{"compound": "Pd5CuTi2", "space_group": "I4/mmm, #139", "method": "HSE", "cell volume per atom [Å3/atom]": 14.7}